Calculated properties

Calculations on LiOsO2F2 (P21/c) with r2SCAN yield an E_coh (SOC) of 4.80 eV per atom.